Simulation summary

Formula & Symmetry & Method & Remark & Calculated band gap [eV] & measured \\
\hline
NaAlVCl6 & P-31c & HSE & - & 4.29 & - \\
C₁₄H₁₀O₄ & P2/c, monoclinic & HSE & - & 3.25 & - \\
Tl₅PS₄F₂ & Amm2, orthorhombic & HSE & - & 2.20 & - \\
CsLa₃CCl₆ & C2/m, monoclinic & HSE & - & 0.69 & - \\
melilite-type Sr₂MgGe₂O₇ & - & GW (G0W0 from r2SCAN) & - & 6.67 & - \\
C₅H₅NOS & Pna2₁, orthorhombic & HSE & - & 3.96 & - \\
Pa₂Se₂S & R-3m, rhombohedral & HSE & - & 0.00 & - \\
NiCrN₂ & I-42d, tetragonal & HSE & - & 0.00 & - \\
Li₂Ba₃Cd₂As₄ & P-3m1, trigonal & HSE & - & 1.00 & - \\
Cu6ZrWS8 & F-43m & HSE & - & 2.18 & - \\
NiPuCl₆ & C2/m, monoclinic & r2SCAN+U+rVV10 & - & 1.08 & - \\
AgZnNi₂F₈ & C2/m, monoclinic & HSE & - & 2.31 & - \\
RbTl₂PaCl₈ & P2/m, monoclinic & HSE & - & 2.43 & - \\
Li₂CaMnI₆ & R3, rhombohedral & r2SCAN+U+rVV10 & - & 3.61 & - \\
ZrTi₃S₆ & P-31c, trigonal & r²SCAN & - & 0.00 & - \\
Cs₂TlV₃F₁₂ & P-1, triclinic & HSE & - & 3.24 & - \\
Cs₂UO₂(P₂O₇) & Pmmn, orthorhombic & HSE & - & 4.36 & - \\
Y₂SnS₄ & Fd-3m, cubic & HSE & - & 1.95 & - \\
KTlH2Cl4 & I422 & HSE & - & 5.04 & - \\
Tl₂Te₃ & C2/c, monoclinic & HSE & - & 0.91 & band gap 0.7 eV \\
Rb2Mg2InCl7 & I4/mmm & HSE & - & 5.01 & - \\
InSn(BF₄)F₂ & C2, monoclinic & HSE & - & 3.73 & - \\
DyYGeCl₂ & P3m1, trigonal & HSE & 4f levels left out & 0.40 & - \\
Na₂PbPuF₈ & Pmmm, orthorhombic & HSE & - & 2.11 & - \\
KAcAu₂As₂ & P-3m1, trigonal & HSE & - & 0.00 & - \\
CsHgCl3 & P32 & HSE & - & 2.17 & - \\
TlEu₂S₃ & P-3m1, trigonal & HSE & - & 0.00 & - \\
MnAuF6 & C2/c & HSE & - & 2.11 & - \\
Y₂Sc₄C₃S₃ & C2/c, monoclinic & HSE & - & 0.53 & - \\
LaYZnIn & F-43m, cubic & r²SCAN & - & 0.00 & - \\
Tc₃Se₄I & P2₁/c, monoclinic & r2SCAN+rVV10 & - & 1.03 & - \\
KMnUS₃ & Cmcm, orthorhombic & HSE & - & 0.00 & - \\